Computed values

| Compound | Space group | System | experiment | Method | Remark | Result |
|---|---|---|---|---|---|---|
| NaAg2 | Fd-3m, No. 227 | point defect v_Na⁰, in the sodium-rich limit, using a cell of 24 atoms | - | LAK | doubtful: it includes the strain energy of another functional's geometry | formation energy 0.60 eV |
| BiSbTe3 | Cm, No. 8 | point defect Bi_Te⁰ (site 2 of 9), supercell size: 40 atoms, reference: pure elements | - | PBE+D3(BJ) | - | formation energy 1.00 eV |
| HfZrN | Pmn21, No. 31 | point defect Hf_Zr⁰, supercell size: 24 atoms, reference: pure elements | - | PBEsol | - | formation energy 0.07 eV |
| ordered InSe0.5S0.5 | R3m, No. 160 | - | - | LDA | - | conduction-band effective mass 0.09 mₑ |
| SnSTe | P3m1, No. 156 | point defect Sb_Te (site 2 of 2), on 1 of 8 sublattice sites | - | r2SCAN+D3(BJ) | - | substitution energy 0.51 eV |
| Ta2WS6 | Cm, No. 8 | free-standing 2D crystal, 2L | - | MS2 | - | computed electronic band gap 0.00 eV |
| SnSSe | C2/m, No. 12 | free-standing 2D crystal, 3L | - | PBE+D3(BJ) | - | mean distance to the closest neighbouring atom 2.635 angstrom; thickness d from the bottommost to the topmost atom 15.22 angstrom; average layer-to-layer distance 5.975 angstrom |
| CSi3 | P3, No. 143 | - | - | MACE-MPA-0 (machine-learned potential) | - | ΔE_f 0.22 eV per atom |
| ordered Hf0.2Ti0.8N | R-3m, No. 166 | point defect v_N⁰ (site 1 of 3), supercell size: 40 atoms, reference: pure elements | - | PBEsol | - | formation energy 3.05 eV |
| ZnWO4 (zinc tungstate) | P2/c, No. 13 | (001) surface, t_film = 5.0 Å | - | HSE06@PBE | - | electron affinity 3.38 eV |
| BiSbSe3 | - | point defect v_Bi⁰ in a sheet, supercell size: 35 atoms, reference: pure elements | - | WC | doubtful: it includes the strain energy of another functional's geometry | formation energy 3.20 eV |
| ordered Hf0.5Zr0.5SeTe | P3m1, No. 156 | point defect v_Hf⁰, supercell of 24 atoms | - | PBE | doubtful: the cell, or its vacuum, may be too small for this result | mean density of states in a window of roughly ±0.4 eV centred on E_F 0.272 states/eV per atom |
| Si4C3Ge | P-43m, No. 215 | point defect B_Si, on 1 of 32 sublattice sites | - | PBE | - | substitution energy 1.45 eV |
| rock-salt niobium carbide | - | (001) surface, t_film = 6.7 Å | NbC (Fm-3m): work function = 3.8 eV | PW91 | - | work function 3.56 eV |
| InN (indium nitride) | - | (11-20) surface, t_film = 5.3 Å | bulk InN (P63mc): band gap = 0.7 eV (approximate) | LDA | - | computed lowest direct bandgap 0.350 eV |
| α-CsHF2 | I4/mcm | (100) surface, 12.2 Å film | - | r2SCAN | doubtful: it includes the strain energy of another functional's geometry | surface energy γ 0.20 J m⁻² |